Simulation summary

Within r2SCAN on r2SCAN+rVV10 geometries, a vacuum-separated ZrO$_{2}$ ($\bar{1}$11) slab containing 8 cation layers and constructed from the monoclinic structure (space group P21/c) (with 4 H2O taken up on each face per 44 Å² cell) (remark: not checked against measurements; some molecules are loosely bound and turn easily; sensitive to the arrangement of H) is found to have an absolute electrostatic potential energy difference between the vacuum regions on either side of the slab of 0.06 eV. a free-standing Hf$_{0.5}$Zr$_{0.5}$O$_{2}$ slab (parent phase: polar orthorhombic Pca21, orientation: (010), cation layers: 6) (polar axis c, Hf and Zr in alternate planes, with 2 NH3 taken up on each face per 27 Å² cell) was studied in PBEsol on r2SCAN+rVV10 geometries (remark: not checked against measurements; sensitive to the arrangement of H), where its absolute electrostatic potential energy difference between the vacuum regions on either side of the slab equals 0.00 eV. Within r2SCAN on r2SCAN+rVV10 geometries, an unsupported 8-cation-layer HfO$_{2}$ (112) slab cleaved from the tetragonal P42/nmc phase (indexed on a 3.6 × 3.6 × 5.2 Å cell, with 1 HF taken up on each face per 36 Å² cell) (remark: not checked against measurements; it may have no barrier to the lower form; sensitive to the arrangement of H; only metastable) is found to have an absolute electrostatic potential energy difference between the vacuum regions on either side of the slab of 0.00 eV. an isolated slab of 6 cation layers cleaved from bulk brookite TiO$_{2}$ parallel to (100) (indexed on a 9.2 × 5.4 × 5.1 Å cell, with 3 HF taken up on each face per 28 Å² cell) was studied in LDA on r2SCAN+rVV10 geometries (remark: not checked against measurements; some molecules are loosely bound and turn easily; sensitive to the arrangement of H), where its absolute electrostatic potential energy difference between the vacuum regions on either side of the slab equals 0.01 eV.